Calculated properties

monoclinic PtS4Zr (P2/m), +1% biaxial strain in the (100) plane
functional: r2SCAN+D3(BJ)
electron effective mass m*: 0.46 m_0

Y6ScGaN8 (P2/m), +3% biaxial strain in the (001) plane
functional: r2SCAN
remark: doubtful
electron effective mass m*: 0.27 m_0

orthorhombic CdPb2S3 (Amm2)
functional: r2SCAN
remark: doubtful
electron effective mass m*: 0.54 m_0

cubic KN2V (Fd-3m)
functional: PBEsol
electron effective mass m*: 0.20 m_0

rhombohedral ordered Mg0.5Zn0.5S0.25Se0.75 (R3m), on the lattice of Cd2Zn2SSe3
functional: optB88-vdW
electron effective mass m*: 0.15 m_0

monoclinic InSe (C2/m)
functional: rVV10
remark: doubtful: it relaxed to a cell whose proportions differ from the given one's by over 8%
electron effective mass m*: 0.21 m_0
measured: InSe (phase not stated): electron mass 0.143 m_e

2H-SeZn, +1.5% uniaxial strain along [11-20]
functional: PBEsol
electron effective mass m*: 0.10 m_0
measured: unstrained SeZn (F-43m): electron mass 0.16 m_e (zone-centre band edge, estimated for 0 K)

tetragonal BaCaPb (P4/nmm)
functional: HSE06
electron effective mass m*: 0.18 m_0

triclinic C3H5N9 (P-1), +2% biaxial strain in the (001) plane, other dimensions held
functional: HISS
electron effective mass m*: 2.11 m_0

hexagonal AsBrSe (P63mc)
functional: r2SCAN+D3(BJ)
electron effective mass m*: 0.44 m_0

Pb2ZrSnO6 (Pmm2), +2% biaxial strain in the (001) plane
functional: r2SCAN
electron effective mass m*: 0.36 m_0

tetragonal MgPb4SSe4 (I4/m), +1% biaxial strain in the (001) plane
functional: r2SCAN
electron effective mass m*: 0.23 m_0

Au2ZnGeS4 (Pmn21)
functional: r2SCAN
electron effective mass m*: 0.43 m_0

monoclinic In2O3 (C2/m), +3% biaxial strain in the (001) plane, other dimensions held
functional: PBEsol
electron effective mass m*: 0.11 m_0
measured: unstrained In2O3 (Ia-3): electron mass 0.3 m_e (crystalline)

InBr2I (P63/mmc)
functional: MVS
electron effective mass m*: 0.90 m_0

B-type O3Y2
functional: PBEsol
electron effective mass m*: 1.06 m_0